First-principles data

fourth intermediate in the aqueous cleavage of the Ge-N bond of GeF3-NHGe(OH)3 (a cluster model of the oxidised surface of a nitride of Ge) by OH⁻, 3 further explicit waters, etchant at 1 mol/L, associative path; at this point: adduct
functional: B3LYP-D4/C-PCM
r(Ge–N_leaving): 2.103 Å